[DFT-r2SCAN] La7NdBi7IO32 [P1] (remark: 4f moments left out): net magnetic moment μ = 0.00 μ_B/atom
[DFT-r2SCAN] RbTa3Mo6Si18N36 [P-6]: net magnetic moment μ = 0.00 μ_B/atom
[r2SCAN+rVV10] GdPd15SbSe31 [P1] (remark: the magnetic order is undecided): net magnetic moment μ = 0.15 μ_B/atom
[DFT-r2SCAN] SrAs [Immm]: net magnetic moment μ = 0.00 μ_B/atom
[DFT-r2SCAN] W3GaSi5 [C2]: net magnetic moment μ = 0.00 μ_B/atom
[DFT-PBEsol] Zr3TaN4 [Pm-3m]: net magnetic moment μ = 0.00 μ_B/atom
[DFT-r2SCAN] Hf24Os30Ga11 [I4/m]: net magnetic moment μ = 0.00 μ_B/atom
[DFT-r2SCAN] Ba3ScTi2O9 [Cmcm]: net magnetic moment μ = 0.00 μ_B/atom